Simulation summary

r²SCAN+rVV10 predicts that a Sb atom (in C4H9O2Sb; bonded to 2 O, and to O of the surface) of the adsorbed product of the step O-Sb(OEt)2* + H → O-Sb(OEt)(OCHMe)* + H2 (earlier: Sb(OEt)3 binds at O-H and loses OEt as EtOH) on (101)-oriented α-cristobalite SiO2 with a single-silanol surface concentration of 4.9 × 10¹⁴ cm⁻² (adsorption density 0.61 nm⁻²) (remark: the product may have lower forms) has a shortest bond length Sb-O of 1.97 Å, a longest bond length Sb-O of 1.98 Å, a bond length Sb-O (to the surface) of 1.95 Å and a height above the adsorbate-free surface's top heavy atom of 1.4 Å.